First-principles data

Compound & Case & Method & Remark & Result \\
\hline
the gas-phase reaction Ge(dmap)2 + H2O → Ge(OH)(dmap) + Hdmap & dmap: 1-dimethylamino-2-propoxo & CCSD(T)//PBE0-D3(BJ) & not checked against measurements; the barrier from the reactants' complex may be much higher & single-step enthalpy of the transition state relative to separated reactants at 298 K 62.6 kJ mol⁻¹ \\
bimolecular oxidative-addition reaction between Ni(CO)$_3$(g) and Si$_2$H$_6$(g) producing Ni(SiH$_3$)$_2$(CO)$_3$(g) & - & PW6B95-D3(BJ)//ωB97X-D3(BJ) & the same calculation in ωB97M-V missed its lab check on activation energies & enthalpy of activation at 298 K (singlet pathway, from separated reactants) 9.1 kJ mol⁻¹ \\